F_{O} in hafnium zirconium oxide HfZrO4 in Pc (polar orthorhombic phase, Hf and Zr in alternate (001) planes, charge 0, at a 3-fold site of O, C1 symmetry) was studied in HSE06 at r2SCAN's lattice, where its length of the shortest F–Zr bond at the defect center equals 2.208 Å.

A surface F atom (bonded to Zr of the adsorbate; 2.6 Å above the adsorbate-free surface's top heavy atom; one of 2 alike) beside reacted Zr(NMe2)4 (split into C4H12F2N2Zr (with F2 from the slab, with no bond to the surface) and 2 × C2H6N (on Si)) on Si(100)-(2×1), with one F on each dimer atom (coverage 0.85 per nm²) was studied in r2SCAN+rVV10 (remark: other products may be lower), where its substrate–adsorbate bond distance d(F–Zr) equals 1.96 Å.